Calculated properties

When Pca2₁ HfO2 with Ba on 6.25% and W on 6.25% of the cation sites (zero external stress, single Hf28Ba2W2O64 SQS cell, lowest-lying free (unconstrained) switching path found, 32-f.u. cell) is calculated with HSE06 on r2SCAN+rVV10 geometries (remark: the saddle is unconfirmed), the calculated band gap (at the transition state) is 3.86 eV.
We ran ωB97M-V/SMD//B3LYP-D4 on the aqueous cleavage of the Si-Si bond of Si(OH)-Si at a corner of a ten-atom cage cut from silicon and capped with H, as on a (111) face (a cluster model of silicon) by F⁻ with NH4⁺ (explicit solvation by 3 extra waters, 1 molar etchant in preassociated form, associative channel) (remark: this method missed its lab check) and found that its Gibbs energy of the reactant complex relative to the separated reactants (25 °C) is 16.5 kJ/mol, its Gibbs energy of the first transition state relative to the separated reactants (Si-F forms, 25 °C) is 48.8 kJ/mol, its Gibbs energy of the first intermediate relative to the separated reactants (adduct, 25 °C) is 33.7 kJ/mol, its Gibbs energy of the second intermediate relative to the separated reactants (with the bond broken and a new group on the center, 25 °C) is 44.3 kJ/mol, its Gibbs energy of the third transition state relative to the separated reactants (H transfer, 25 °C) is 68.2 kJ/mol and its Gibbs energy of the product complex relative to the separated reactants (25 °C) is -47.2 kJ/mol.
We ran HSE06 on the complex formed by an Y dopant on a Zr site and a N dopant on an O site in monoclinic zirconium(IV) oxide (P21/c, monoclinic) (charge +3, spin 1/2, on the O site with 3 Zr at a mean 2.09 Å, about C1 symmetry, nucleus: Y with 6 O at 2.16 to 2.35 Å, part of the defect, 3.63 Å from the atom with the most spin) (remark: the isotropic part lacks core polarization) and found that its principal ⁸⁹Y hyperfine value (smallest in size) is -0.09 MHz, its principal ⁸⁹Y hyperfine value (middle in size) is -0.10 MHz and its principal ⁸⁹Y hyperfine value (largest in size) is -0.47 MHz.
When an O atom (of a hydroxyl; neighbours Zn at 1.93 Å (which has 4 O), Zn at 1.94 Å (4 O); H at 0.983 Å; 0.98 Å from the defect) at interstitial H (charge +1; as a hydroxyl; nearest metals Zn at 2.4 Å, Ga at 2.5 Å, Zn at 2.5 Å, In at 2.9 Å and In at 3.1 Å) in amorphous 3:2:1 indium-gallium-zinc oxide (1 eV broadening, energies calibrated against the measured ZnO peak) is calculated with LAK with a full core hole on r2SCAN geometries (remark: not checked against measurements; a learned potential made the glass), the peak cross-section of the O K-edge absorption (1st of 3 peaks) is 1.26 Mb, the peak cross-section of the O K-edge absorption (2nd of 3 peaks) is 0.74 Mb and the peak cross-section of the O K-edge absorption (3rd of 3 peaks) is 0.50 Mb.
We ran DD-r2SCAN on the complex formed by an interstitial H atom and a Si-on-C antisite defect in 4H-carborundum (P63mc, hexagonal) (most stable geometry for each charge state) (remark: not checked against measurements) and found that its transition level above valence band (+1/-1) is 1.97 eV, its pressure coefficient of the transition level's height above the valence band (+1/-1) is 8 meV/GPa and its pressure coefficient of the transition level's depth below the conduction band (+1/-1) is -5 meV/GPa.
We ran r²SCAN on Sb on Ga's site in CuAu-I ordered InGaAs2 (P-4m2) (net spin 0 μB at charge +2 and 1 μB at charge +1) and found that its mass-weighted displacement ΔQ between the charge states (+2/+1) is 2.46 amu^½ Å and its largest displacement of an atom between the charge states (+2/+1) is 0.12 Å.
We ran rev-vdW-DF2//r2SCAN+rVV10 on the etch step (*Ge)GeH2Cl → *GeCl + GeH2(g) (GeH2 leaving) on (111) surface of germanium with every outermost atom terminated by a single hydrogen atom (A_cell = 1.25 nm²) (remark: r2SCAN+rVV10 missed its lab check on barriers; the products lie above the transition state; the saddle covers only part of the step) and found that its activation barrier is 1.42 eV and its overall barrier (largest rise from any state to a later one, desorption included) is 2.04 eV.
We ran r2SCAN on r2SCAN+rVV10 geometries on a surface O atom (bonded to 2 Ta, and to Al of the adsorbate; 2.2 Å below the adsorbate-free surface's top heavy atom) beside the adsorbed product of the step O-H* + O-AlMe(OiPr)* → (O)2Al(OiPr)* + CH4 (earlier: AlMe2(OiPr) monomer binds at O-H and loses Me as CH4) on amorphous Ta2O5 with 4.7 OH groups/nm² (surface coverage 0.79 nm⁻²) (remark: one small patch, and a learned potential made the glass; the surface is metastable, as it has a lower form; the product may have lower forms) and found that its Bader charge of O (ground state) is -1.39 e and its Bader charge of O (with the core hole, counting its charge) is -0.83 e.
When single Fe atom on free-standing monolayer 1H-MoSe2 with a V_MoSe6 vacancy complex (one Mo and its six Se neighbours missing) (at the site with the largest binding energy) is calculated with r2SCAN+rVV10 (remark: a lower state that displaces an atom of the sheet isn't counted), the distance from the sheet's mid-plane is 0.00 Å, the Bader charge of Fe is 0.46 e, the Hirshfeld moment of Fe is 3.22 μB, the net spin moment is 4 μB, the shortest Fe-Se distance is 2.44 Å and the shortest Fe-Mo distance is 2.69 Å.
When solid Bi2(Et)4Te (molecular crystal, P43212, Z = 4 (primitive cell)) is calculated with rev-vdW-DF2, the mean Bi-Te bond length is 3.051 Å, the mean Bi-C bond length is 2.308 Å, the shortest intermolecular C-H contact is 2.81 Å, the shortest intermolecular H-H contact is 2.35 Å, the shortest intermolecular Te-C contact is 3.81 Å and the shortest intermolecular Bi-Te contact is 3.32 Å.
When Rh on Mg's site in MgO (Fm-3m) (in its lowest form at each charge) is calculated with r²SCAN (remark: not checked against measurements), the relaxation volume (charge -1, Fermi level at the valence band top) is 9.0 Å³ and the relaxation volume (charge -1, Fermi level at the conduction band bottom) is -0.8 Å³.
When the complex formed by a Zr-site vacancy and an interstitial C atom in AlZr (Cmcm, orthorhombic) is calculated with LAK + defect scattering theory (remark: not checked against measurements; only metastable, as the same atoms are lower as a pair), the residual resistivity in the dilute limit (averaged over directions) is 51.5 μΩ cm per at.%.
When the reaction Ru(acac)2(CO)2* + H* → Ru(acac)(CO)2* + Hacac* on Ru(10-15) precovered with 8.9 H per nm² (1.69 nm² cell, Hacac: acetylacetone (enol), acac: acetylacetonate) is calculated with rev-vdW-DF2 (remark: this method missed its lab check on clean surfaces' barriers; the clean surface was searched harder than the layer; DFT didn't follow the whole path; it binds differently on the clean surface; the clean surface's cell may differ in width; the clean surface's value is doubtful), the energy of the transition state less that on the clean surface, both relative to the gas is 1.63 eV.
We ran r2SCAN+rVV10 on a free-standing (001) film of 6 cation layers cut from polar orthorhombic (Pca21) ZrO2 (polar axis c, 1×2 cell, with 2 × (OH⁻ added on the positive face and H⁺ added on the negative face), doped with 1 Hf for Zr per 53 Å² cell, dopants in the outermost cation layer at the polarization's negative face) (remark: not checked against measurements; sensitive to the arrangement of H; the k-mesh can miss a band edge) and found that its ionisation energy (polarization's positive face) is 6.80 eV, its ionisation energy (polarization's negative face) is 5.90 eV, its electron affinity (polarization's positive face) is 2.66 eV, its electron affinity (polarization's negative face) is 1.75 eV and its calculated band gap (counting any surface states) is 4.15 eV.
When the reaction Ni(dmap)2* → Ni(dmap)* + dmap* on Ni/Si-terminated NiSi(111) precovered with 5.2 Cl per nm² (1.54 nm² cell, dmap: 1-dimethylamino-2-propoxide) is calculated with rev-vdW-DF2 (remark: this method missed its lab check on clean surfaces' barriers; the layer rearranges into a higher form than its reference, and a lower one may exist; the search may have missed a lower arrangement of the layer; a lower path may have been missed), the activation barrier from the adsorbed reactant is 0.37 eV and the energy of the transition state relative to the gas-phase reactant is -2.33 eV.
We ran r²SCAN on an In atom (bonded to 5 O; to 6 O without the defect; 2.32 Å from the defect) at an O vacancy (charge 0; the missing O was bonded to 4 In; nearest metals In at 1.9 Å, In at 2.3 Å, In at 2.5 Å, In at 2.7 Å and Zn at 3.1 Å) in indium zinc oxide (amorphous, 5 In per 1 Zn) (remark: not checked against measurements; a learned potential made the glass; it may ionize in a larger cell; with the core hole its sign may differ) and found that its initial-state In 1s binding-energy shift (relative to its element's mean in the defect-free film) is 0.10 eV and its initial-state In 1s binding-energy shift (relative to the same atom without the defect) is 0.23 eV.